Simulation summary

crystal	symmetry	theory	result
tetragonal Ru3Ta2Ti	P4/mmm, #123	DFT (r2SCAN)	volume-normalised absorption cross-section of a small spherical particle in water over 400–700 nm 7.1 μm²/μm³; volume-normalised absorption cross-section of a small spherical particle in water over 700–1350 nm 6.0 μm²/μm³
orthorhombic FeTi4N2	Cmcm, #63	DFT (r2SCAN)	volume per atom 11.7 A^3/atom
orthorhombic Ga9Pt2Sc3	Immm, #71	DFT (r2SCAN)	ωp 3.82 eV; RMS Fermi velocity 5.48 ×10⁵ m/s; interconnect figure of merit ρλ 19.9 ×10⁻¹⁶ Ω m²; lowest plasma frequency ωp 2.53 eV; largest intraband plasma frequency 4.51 eV; resistivity scaling figure of merit ρλ for the best axis 14.1 ×10⁻¹⁶ Ω m²
orthorhombic GaMn3Ti4	Pmmm, #47	DFT (r2SCAN)	volume-normalised absorption cross-section of a small spherical particle in water over 400–700 nm 12 μm²/μm³; volume-normalised absorption cross-section of a small spherical particle in water over 700–1350 nm 5.8 μm²/μm³
tetragonal CuNbSi	P4/nmm, #129	DFT (r2SCAN)	R at λ = 450 nm 49 %; R at λ = 550 nm 50 %; R at λ = 633 nm 52 %; R at λ = 650 nm 52 %
triclinic FeBi25O39	P1, #1	r2SCAN+U	volume per atom 16.5 A^3/atom
monoclinic GaIrNi	C2/m, #12	DFT (r2SCAN)	formation energy -0.31 eV per atom
monoclinic Cs6HI2Cl3	C2/m, #12	r2SCAN+rVV10	calculated band-gap energy 3.47 eV
monoclinic C19H13BrO2	P21, #4	r2SCAN+rVV10	formation energy -0.09 eV per atom
monoclinic caesium sulfamate (CsNH2SO3)	P21/c, #14	DFT (r2SCAN)	N quadrupolar coupling magnitude 4.26 MHz; N NQR frequency ν_NQR (highest line) 3.63 MHz; S-site Vzz 2.34 ×10²¹ V/m²; (Vxx − Vyy)/Vzz at the S site 0.27; S quadrupolar coupling magnitude 3.92 MHz; S NQR frequency ν_NQR (highest line) 1.99 MHz
tetragonal Mn2CrV3	P4/mmm, #123	DFT (r2SCAN)	ε2^inter(3 eV) 29; ε2^inter(5 eV) 10
KAg2VBr6	P1	r2SCAN+U+rVV10	valence-band hole effective mass at an angle of 7° to c 0.89 m_e; mh* at 7° from [1−10] 1.6 m_e; mh* at 9° from [11−1] 4.8 m_e